compound & symmetry & case & method & result \\
\hline
La3Au4Sn2 & C2/m & (010) surface, 7.0 Å film & HSE03 & average DOS within approximately ±0.2 eV of the Fermi level 0.428 states/eV per atom \\
Pt2NiIn4 & R-3m & (10-11) surface, 3.6 Å film & BEEF-vdW & average DOS within approximately ±0.2 eV of the Fermi level 0.425 states/eV per atom \\
Mg4CuZn & - & (100) film, about 13 Å thick, with In for the outermost Mg & optPBE-vdW & average DOS within approximately ±0.2 eV of the Fermi level 0.396 states/eV per atom \\
monoclinic CoMnS3 & P21/m, No. 11 & - & PBEsol & average DOS within approximately ±0.2 eV of the Fermi level 0.453 states/eV per atom; near-EF spin polarization -21.00 %; maximum local spin moment 2.182 μB \\
tetragonal NbFeNi2 & I4/mmm, No. 139 & (100) face, 9.0 Å thick film & optB86b-vdW & average DOS within approximately ±0.2 eV of the Fermi level 0.984 states/eV per atom; near-EF spin polarization -29.52 %; maximum local spin moment 2.672 μB \\
Ni4Si & I4/m & (110) surface, 7.7 Å film & PBEsol & average DOS within approximately ±0.2 eV of the Fermi level 1.262 states/eV per atom \\
VW2GeSi5 & Fmm2 & - & LDA & average DOS within approximately ±0.2 eV of the Fermi level 0.328 states/eV per atom \\
monoclinic CaZr5N6 & C2/m, No. 12 & (010) face, 14.6 Å thick film & LDA & average DOS within approximately ±0.2 eV of the Fermi level 0.322 states/eV per atom \\